formula & space group & case & theory & calculated E$_{gap}$ [eV] \\
\hline
Sb$_2$InSn & P4/mmm & -2% biaxial strain in the (001) plane & PBEsol+D3(BJ)-ATM+SOC & 0.00 \\